First-principles data

compound	space group	theory	remark	net spin moment [μB/atom]
NbS₂Sn	No. 166	r2SCAN+rVV10	the magnetic order is undecided	0.10